At the r²SCAN level, V12Co3Ni (space group Pmmm) shows an elastic constant C44 of 94.6 GPa, an elastic constant C55 of 94.1 GPa and an elastic constant C66 of 95.4 GPa.
According to r²SCAN, CsB7O10(OH)2 (space group C2/c) has an elastic constant C11 of 52.4 GPa, an elastic constant C12 of 49.5 GPa, an elastic constant C13 of 12.4 GPa, an elastic constant C22 of 69.2 GPa, an elastic constant C23 of 20.0 GPa and an elastic constant C33 of 63.8 GPa.
According to r2SCAN+rVV10, bismuth monosulfide (space group Cm) has an elastic constant C11 of 28.4 GPa, an elastic constant C12 of 21.7 GPa, an elastic constant C13 of 18.0 GPa, an elastic constant C22 of 118 GPa, an elastic constant C23 of 39.6 GPa and an elastic constant C33 of 53.5 GPa.
According to r²SCAN, SrGaSn (space group P3m1) has an elastic constant C11 of 105 GPa, an elastic constant C12 of 26.3 GPa, an elastic constant C13 of 20.6 GPa, an elastic constant C33 of 58.3 GPa, an elastic constant C44 of 29.8 GPa and an elastic constant C14 of -9.2 GPa.
At the r²SCAN level, Zr2TiPt4Sb4 (space group I-42m) shows an elastic constant C11 of 183 GPa, an elastic constant C12 of 99.1 GPa, an elastic constant C13 of 96.9 GPa, an elastic constant C33 of 187 GPa, an elastic constant C44 of 58.1 GPa and an elastic constant C66 of 65.3 GPa.
At the r2SCAN+rVV10 level, Ti2Te3 (space group P2_1/m) shows an elastic constant C11 of 84.3 GPa, an elastic constant C12 of 27.0 GPa, an elastic constant C13 of 34.4 GPa, an elastic constant C22 of 87.3 GPa, an elastic constant C23 of 30.1 GPa and an elastic constant C33 of 92.7 GPa.
According to r²SCAN, Hf2TiN3 (space group Immm) has an elastic constant C44 of 133 GPa, an elastic constant C55 of 227 GPa and an elastic constant C66 of 144 GPa.
According to r²SCAN, ordered AgGa0.5Al0.5O2 (space group P-3m1) has an elastic constant C11 of 285 GPa, an elastic constant C12 of 93.8 GPa, an elastic constant C13 of 74.9 GPa, an elastic constant C33 of 478 GPa, an elastic constant C44 of 14.9 GPa and an elastic constant C14 of 0.1 GPa.
According to r²SCAN, Hf3Zn (space group Pm-3m) has an elastic constant C11 of 170 GPa, an elastic constant C12 of 77.3 GPa and an elastic constant C44 of 64.3 GPa.
According to r2SCAN+rVV10, C2H3KS3 (space group P21/c) has an elastic constant C11 of 23.1 GPa, an elastic constant C12 of 6.6 GPa, an elastic constant C13 of 5.0 GPa, an elastic constant C22 of 23.4 GPa, an elastic constant C23 of 8.1 GPa and an elastic constant C33 of 22.8 GPa.
According to r²SCAN, Ti4V2Al3C3 (space group C2/c) has an elastic constant C11 of 324 GPa, an elastic constant C12 of 63.0 GPa, an elastic constant C13 of 90.8 GPa, an elastic constant C22 of 323 GPa, an elastic constant C23 of 91.3 GPa and an elastic constant C33 of 291 GPa.
According to r2SCAN+rVV10, Ba4Tb2Cd3S10 (space group Cmc2_1) has an elastic constant C11 of 106 GPa, an elastic constant C12 of 32.7 GPa, an elastic constant C13 of 39.1 GPa, an elastic constant C22 of 71.2 GPa, an elastic constant C23 of 40.7 GPa and an elastic constant C33 of 75.4 GPa.